First-principles data

* Ti₅Se₈ [P3̄m1, No. 164]: DFT-PBEsol formation energy from the elements -1.21 eV per atom
* ZnBe₂Mn₂S₅ [P3m1, No. 156]: r²SCAN+rVV10 density 3.29 g/cc, decomposition energy (negative if stable) 66 meV/atom, cohesive energy 4.24 eV per atom